{"compound": "BeCdSe₂", "space_group": "Cm", "method": "DFT-r2SCAN", "hole effective mass mh* harmonically averaged over directions [m_e]": 0.376}
{"compound": "GaAlPBi", "space_group": "Pmm2", "method": "rMGGAC", "hole effective mass mh* harmonically averaged over directions [m_e]": 0.161}
{"compound": "ZnSiO3", "space_group": "Amm2", "method": "DFT-r2SCAN", "remark": "doubtful", "hole effective mass mh* harmonically averaged over directions [m_e]": 1.866}
{"compound": "CaCu₂Se₂", "space_group": "P-3m1", "method": "r²SCAN+SOC", "hole effective mass mh* harmonically averaged over directions [m_e]": 0.310}